DFT results

MACE-MPA-0 (machine-learned potential) predicts that Zn3P2O8 (C2/c) (under uniaxial strain of +2.4% in the [001] direction) has an energy relative to the unstrained cell of 0.888 meV/atom and a uniaxial stress, positive in tension of 0.918 GPa.
rev-vdW-DF2 gives W2Se3Te (P3m1) (+1% biaxial strain in the (0001) plane) an energy relative to the unstrained cell of 2.635 meV/atom and a mean in-plane stress, positive in tension of 1.974 GPa.
SevenNet-0 (machine-learned potential) predicts that In2GaAlP2As2 (Pm) (+3.6% biaxial strain in the (010) plane, other dimensions held) has an energy relative to the unstrained cell of 25.54 meV/atom and a mean in-plane stress, positive in tension of 4.178 GPa.
PET-OMAD-S+D3(BJ) (machine-learned potential) gives Cu4TiS4 (I-42m) ((001) plane strained biaxially by -1.5%) an energy relative to the unstrained cell of 2.675 meV/atom and a mean in-plane stress, positive in tension of -1.800 GPa.
SevenNet-l3i5 (machine-learned potential) predicts that Al2O3 (R3m) (+1.5% biaxial strain in the (0001) plane, other dimensions held) has an energy relative to the unstrained cell of 7.537 meV/atom and a mean in-plane stress, positive in tension of 8.340 GPa.
PBE predicts that Mg2CdZnO4 (C2/m) ((100) plane strained biaxially by +2%) (remark: doubtful: it includes the strain energy of another functional's geometry) has an energy relative to the unstrained cell of -1.716 meV/atom.
GFN1-xTB (tight binding) gives ordered InP0.875As0.125 (Fmm2) ((001) biaxial strain, ε∥ = +2%, ε⊥ = 0) an energy relative to the unstrained cell of 8.997 meV/atom and a mean in-plane stress, positive in tension of 2.570 GPa.
PBE predicts that In2PAs (Cm) (+2% uniaxial strain along [100], other dimensions held) has an energy relative to the unstrained cell of 3.265 meV/atom and a uniaxial stress, positive in tension of 1.856 GPa.
Tersoff (force field) gives 4H-C (uniaxial [0001] strain of +1.6%, laterally clamped) an energy relative to the unstrained cell of 5.715 meV/atom and a uniaxial stress, positive in tension of 19.86 GPa.
non-SCC DFTB (tight binding) gives high quartz (SiO2) (under uniaxial strain of +0.75% in the [1-100] direction) an energy relative to the unstrained cell of 0.284 meV/atom and a uniaxial stress, positive in tension of 0.938 GPa.
r2SCAN predicts that Mg2ZnO3 (P-3m1) (uniaxial [0001] strain of -3.6%, laterally clamped) has an energy relative to the unstrained cell of 13.80 meV/atom and a uniaxial stress, positive in tension of -13.23 GPa.
PET-OMat-S (machine-learned potential) gives PtIrGe2 (Pmc21) ((001) plane strained biaxially by -0.8%) an energy relative to the unstrained cell of 1.447 meV/atom and a mean in-plane stress, positive in tension of -1.810 GPa.